Calculated properties

With ωB97X-D3(BJ), we obtain for the reactant complex of the gas-phase ligand exchange Ir(hfac)(CO)2 + BH3 → IrH(CO)2 + BH2OC(CF3)(CHC(CF3)(O)) (singlet; hfac: hexafluoroacetylacetonate) a r(Ir–O) of the scissile bond of 2.05 angstrom, a Mayer bond index of the Ir-O bond that the reaction cleaves of 0.92, a r(B–H) of the scissile bond of 1.21 angstrom, a Mayer bond index of the B-H bond that the reaction cleaves of 0.96, an iridium–hydrogen distance for the bond that the reaction forms of 2.76 angstrom and a Mayer bond index of the Ir-H bond that the reaction creates of 0.00.

With ωB97X-D3(BJ), we obtain for the gas-phase reaction IrCl3 + HCOOH → Ir(HCOO)Cl2 + HCl a r(Ir–O) for the bond formed in the first product of 2.08 angstrom, a Mayer bond order of the new Ir-O bond in the first product of 1.05, a Hirshfeld charge of Ir in the first product of 0.33 e, a d(H–Cl) of the new bond in the second product of 1.28 angstrom and a H–Cl Mayer bond order in the second product (new bond) of 0.99.

Calculations on the gas-phase ligand exchange Ir(acac)(cod) + SiH(CH3)3 → IrH(cod) + Si(CH3)3(OC(CH3)(CHC(CH3)(O))) (acac: acetylacetonate, cod: 1,5-cyclooctadiene) with ωB97X-D3(BJ) yield a length of the reacting Ir–O bond in the first reactant of 2.06 angstrom, a Mayer bond order (MBO) of the reactive Ir–O bond in the first reactant of 0.87, a Hirshfeld atomic charge on iridium in reactant 1 of 0.20 e, an internuclear distance of the reacting Si–H bond in the second reactant of 1.49 angstrom, a Mayer bond order in reactant 2 of the Si–H bond involved in the reaction of 0.94 and a Hirshfeld charge of the silicon atom in the second reactant of 0.36 e.